DFT results

DFT-r2SCAN predicts that orthorhombic BaIn₃Sn (#63) has a DOS at EF with SOC of 0.27 per eV per atom. DFT-r2SCAN predicts that tetragonal Hf₂ZrNi (#123) has a DOS at EF with SOC of 0.91 per eV per atom and an atomization energy per atom with SOC of 5.74 eV per atom. DFT-r2SCAN gives Pd5Pt (P-6m2) a DOS at EF with SOC of 1.47 per eV per atom. DFT-r2SCAN predicts that rhombohedral Ce₂Ir₅B₂ (#166) has a DOS at EF with SOC of 0.66 per eV per atom. DFT-r2SCAN predicts that orthorhombic Nb₁₄RhIr (#65) has a DOS at EF with SOC of 0.84 per eV per atom and an atomization energy per atom with SOC of 6.47 eV per atom. DFT-r2SCAN gives tetragonal V₃IrPt₂ (#123) a DOS at EF with SOC of 0.69 per eV per atom and an atomization energy per atom with SOC of 5.71 eV per atom. r2SCAN+U+rVV10 predicts that Tl3Mn2I8 (C2/m) has a DOS at EF with SOC of 0.33 per eV per atom. DFT-r2SCAN gives GdCoOs (Imma) a DOS at EF with SOC of 0.54 per eV per atom. DFT-r2SCAN gives orthorhombic Hf₄Ga₃Al (#25) a DOS at EF with SOC of 0.49 per eV per atom. r2SCAN+rVV10 predicts that rhombohedral Zr₂Te₃ (#167) has a DOS at EF with SOC of 0.57 per eV per atom. DFT-r2SCAN gives orthorhombic Au₃SiBi (#31) a DOS at EF with SOC of 0.23 per eV per atom. DFT-r2SCAN predicts that orthorhombic La₄PdAu₃ (#25) has a DOS at EF with SOC of 0.77 per eV per atom.